First-principles data

[rev-vdW-DF2] F adsorbed on the Al/Rh-terminated (110) surface of RhAl with 7.9 preadsorbed C atoms per nm², 1.01 nm² cell (remark: this method missed its lab check on clean surfaces; the surface itself rearranges; the layer rearranges into a higher form than its reference, and a lower one may exist; an adsorbed state may be short-lived; the layer has a lower arrangement that the search missed; may include a further rebuilding of the surface; the layer is metastable): ΔE_ads (negative for stable adsorption) = -6.01 eV, coverage-induced change in adsorption energy from the clean surface (positive if weaker) = -1.29 eV